Computed values

When the (10-10) GaRh3Sc2 surface [P-3m1] (11.4-Å-thick slab) is calculated with r²SCAN+SOC, the density of states within about 0.2 eV of the Fermi energy is 0.436 states/eV per atom.